DFT results

Q: What does r2SCAN give for Zr4C3As [P6_3/mmc]?
A: The spectral reflectance R(λ) at 450 nm is 42 %, the spectral reflectance R(λ) at 550 nm is 41 %, the spectral reflectance R(λ) at 633 nm is 39 % and the spectral reflectance R(λ) at 650 nm is 39 %.

Q: What does r2SCAN give for Y3Ni2Ga7 [Cmmm]?
A: The spectral reflectance R(λ) at 450 nm is 46 %, the spectral reflectance R(λ) at 550 nm is 54 %, the spectral reflectance R(λ) at 633 nm is 61 % and the spectral reflectance R(λ) at 650 nm is 63 %.

Q: What does r2SCAN give for ScHfPt4In2 [P-6m2]?
A: The spectral reflectance R(λ) at 450 nm is 44 %, the spectral reflectance R(λ) at 550 nm is 37 %, the spectral reflectance R(λ) at 633 nm is 40 % and the spectral reflectance R(λ) at 650 nm is 43 %.

Q: What does r2SCAN give for Hf3Mo2Ag [P4/mmm]?
A: The spectral reflectance R(λ) at 450 nm is 45 %, the spectral reflectance R(λ) at 550 nm is 40 %, the spectral reflectance R(λ) at 633 nm is 52 % and the spectral reflectance R(λ) at 650 nm is 54 %.

Task: estimate the r²SCAN+rVV10 result for KHf2S4 [P2/m].
Answer: spectral reflectance R(λ) at 450 nm 28 %, spectral reflectance R(λ) at 550 nm 17 %, spectral reflectance R(λ) at 633 nm 12 % and spectral reflectance R(λ) at 650 nm 11 %

Task: estimate the r2SCAN result for TiTa2NbB4 [Pmm2].
Answer: spectral reflectance R(λ) at 450 nm 44 %, spectral reflectance R(λ) at 550 nm 48 %, spectral reflectance R(λ) at 633 nm 53 % and spectral reflectance R(λ) at 650 nm 54 %

Task: estimate the r2SCAN result for BaAg2Zn [R-3m].
Answer: spectral reflectance R(λ) at 450 nm 61 %, spectral reflectance R(λ) at 550 nm 66 %, spectral reflectance R(λ) at 633 nm 69 % and spectral reflectance R(λ) at 650 nm 70 %

Q: What does r2SCAN give for HfNiGe2 [P4/nmm]?
A: The spectral reflectance R(λ) at 450 nm is 49 %, the spectral reflectance R(λ) at 550 nm is 56 %, the spectral reflectance R(λ) at 633 nm is 58 % and the spectral reflectance R(λ) at 650 nm is 59 %.

Q: What does r2SCAN give for Dy2MgSi2 [P4/mbm]?
A: The spectral reflectance R(λ) at 450 nm is 48 %, the spectral reflectance R(λ) at 550 nm is 49 %, the spectral reflectance R(λ) at 633 nm is 46 % and the spectral reflectance R(λ) at 650 nm is 45 %.

Q: What does r2SCAN give for Mg2AgZn2 [C2/c]?
A: The spectral reflectance R(λ) at 450 nm is 80 %, the spectral reflectance R(λ) at 550 nm is 78 %, the spectral reflectance R(λ) at 633 nm is 78 % and the spectral reflectance R(λ) at 650 nm is 77 %.

Task: estimate the r2SCAN result for CaScNi2P2 [P-3m1].
Answer: spectral reflectance R(λ) at 450 nm 39 %, spectral reflectance R(λ) at 550 nm 44 %, spectral reflectance R(λ) at 633 nm 40 % and spectral reflectance R(λ) at 650 nm 42 %

Task: estimate the r2SCAN result for Sc4PTe2Se [P2/m].
Answer: spectral reflectance R(λ) at 450 nm 26 %, spectral reflectance R(λ) at 550 nm 29 %, spectral reflectance R(λ) at 633 nm 34 % and spectral reflectance R(λ) at 650 nm 34 %